Simulation summary

| Crystal | Space group | System | Theory | Result |
|---|---|---|---|---|
| Pd5Cu3 | C2/m | - | r2SCAN | mass per unit volume 10.76 g/cm³; average distance from each atom to its closest neighbor 2.498 Å; length of lattice vector a 4.844 Å; b lattice parameter 13.56 Å; c lattice constant 7.191 Å; interaxial angle β in the conventional cell 109.3 ° |
| scandium bismuth selenide (Sc5BiSe4) | Immm | +1% biaxial strain in the (001) plane | HSE06 | electronic density of states near the Fermi level (within about 0.2 eV) 0.463 states/eV per atom |
| intermetallic Ti2Mo8AlNi | P-1 | at 9 GPa | PET-OMat-S (machine-learned potential) | mean atomic volume 15 A^3/atom |
| C8H4Cr2Te8P2 | Cmce | - | rVV10 | heat of formation 0.5 eV per atom |
| Mg5Mn2Se3Te4 | R3m | - | PBEsol | mean atomic volume 29 A^3/atom |
| Mg2TeSe5 | C2/c | - | r2SCAN | mass per unit volume 4.633 g/cm³; average distance from each atom to its closest neighbor 2.580 Å; length of lattice vector a 12.62 Å; b lattice parameter 7.035 Å; c lattice constant 9.402 Å; interaxial angle β in the conventional cell 101.3 ° |
| C12H4F4Cl2O2 | P-1 | at 2 GPa | rVV10 | computed electronic band gap 0.9 eV |
| intermetallic IrNi3Ru6Al2 | P3m1 | - | PBEsol | mass per unit volume 11.03 g/cm³; average distance from each atom to its closest neighbor 2.455 Å; length of lattice vector a 4.174 Å; c lattice constant 10.27 Å; average Ru-site bond length (first coordination sphere) 2.723 Å |